At the rev-vdW-DF2 level, SiH2Cl adsorbed on Mo(321) (remark: some starts fell apart, so it may be short-lived) shows a shortest bond from adsorbate Si to surface Mo of 2.50 Å, a shortest bond from adsorbate H to surface Mo of 1.88 Å, a Si-H bond length within the adsorbate of 1.68 Å and a Si-Cl bond length within the adsorbate of 2.13 Å.
According to rev-vdW-DF2, SiHCl2 adsorbed on Si-terminated hexagonal MoSi2(10-11) (remark: some starts fell apart, so it may be short-lived) has a shortest bond from adsorbate Si to surface Mo of 2.57 Å, a shortest bond from adsorbate Si to surface Si of 2.89 Å, a longest Cl-Si bond length within the adsorbate of 2.15 Å and a Si-H bond length within the adsorbate of 1.52 Å.